Calculated properties

an N dangling bond (backed by three Ga) near the interface of Si3N4 on the polar faces of GaN, 1.0 Å into the GaN from interface 2, the N face, (000-1), of GaN against Si3N4 | HSE06 hybrid DFT (remark: one site in one model; this method failed its lab check on Si and SiC) | optical (vertical) defect level for charge 0 → -1, referenced to the valence band edge of GaN: 2.08 eV | E_relax after vertical transition (0 → -1): 0.70 eV | optical (vertical) defect level for charge -1 → 0, referenced to the valence band edge of GaN: 0.76 eV | E_relax after vertical transition (-1 → 0): 0.62 eV | configuration coordinate displacement ΔQ for the 0/-1 transition: 1.9 amu^½ Å
amorphous InGaZnO₄ with a surface OH density of 6.9 nm⁻², O atom (bonded to C, and to Ga of the surface; accepting an H bond from O) of intact adsorbed hexafluoroacetylacetone (enol), surface concentration Γ = 0.86 nm⁻² | HSE06 ΔSCF on r2SCAN+rVV10 geometries (remark: not checked against measurements; one small patch, and a learned potential made the glass; the surface is metastable, as it has a lower form; at best metastable, as a reacted form is lower; a bond of the surface opens) | core-level O 1s binding-energy shift (relative to O bonded to C in gaseous Hhfac): -2.01 eV
atomic O adlayer on Hf/N-terminated HfN(100), surface cell area 1.03 nm² | rev-vdW-DF2 (remark: the program warned about an electronic state) | eΦ at an adsorbate coverage of 1.0 per nm²: 3.20 eV | mean net charge per adsorbate from Bader analysis, coverage 1.0 per nm²: -1.20 e
reaction of adsorbed EtCp with adsorbed O to form cyclo[C(CHCH₃)CHCHCHCH]* and OH* on the Rh(111) surface | harmonic transition-state theory on r2SCAN+rVV10//rev-vdW-DF2 (remark: the same calculation in rev-vdW-DF2 missed its lab check on barriers; the barrier may be too low, as DFT didn't follow the whole path; the slab's lower magnetic state isn't used) | log10 of the forward rate constant in s⁻¹ at 200 °C, per site at unit coverages: 1.8 | log10 of the forward rate constant in s⁻¹ at 300 °C, per site at unit coverages: 3.8 | log10 of the forward rate constant in s⁻¹ at 400 °C, per site at unit coverages: 5.2 | log10 of the site-normalized backward rate constant in s⁻¹ at unit coverages, 300 °C: 1.2
amorphous ZrSiO4, reaction Zr-O + H2O → Zr-OH + H-O of one molecule with one Zr-O bond, at one 2.07 Å bond picked for a low transition state, with the attacked Zr bonded to 5 O, and the leaving O to 3 Zr at angles of 99° and 155° to the bond | rev-vdW-DF2 on r2SCAN+rVV10 geometries (remark: not checked against measurements; a learned potential made the glass; other bonds change too; the search is unsure in glasses with a metal) | energy of the unreacted molecule adjacent to the bond vs. the isolated molecule and guest-free glass: -1.15 eV
gaseous tris(methylcyclopentadienyl)scandium (Sc(MeCp)3), C atom (bonded to H, 2 C and Sc; C-C 1.41 Å, C-Sc 2.67 Å; one of 6 alike), isolated molecular species | RPBE ΔSCF on r2SCAN+rVV10 geometries (remark: its lab check passed, but lacked some of these elements) | vacuum-referenced C 1s core-level binding energy calibrated against one experimental peak: 289.12 eV | C 1s XPS peak shift in binding energy, referenced to C with 4 bonded H neighbours in CH₄ vapour: -1.72 eV
hexagonal LaGaBi₂ in P6/mmm, geometry optimized at the r²SCAN level | HSE06 + Boltzmann transport with a constant mean free path (remark: the same calculation in r2SCAN missed its lab check; without dispersion, so weakly bound layers or chains may lie too far apart; a component's sign depends on the scattering that is assumed; so anisotropic that a polycrystal's value can lie far from the mean) | ordinary low-field Hall coefficient R_H for B ∥ a at 295 K (negative for electrons): 1.55 ×10⁻¹⁰ m³/C | ordinary Hall coefficient R_0 in the low-field limit (T = 295 K, H ∥ c, negative for electrons): 27.9 ×10⁻¹⁰ m³/C | directional mean of the ordinary Hall coefficient for ω_cτ ≪ 1 at 295 K (R_H < 0 for electrons): 10.3 ×10⁻¹⁰ m³/C
TiSi(210) surface reaction SiI₂* → SiI* + I* (Si-terminated slab, cell edges b < c < a) | rev-vdW-DF2 (remark: not checked against measurements; a bond is so stretched that an adsorbate may be little more than its pieces) | reaction energy with each species adsorbed separately: 0.13 eV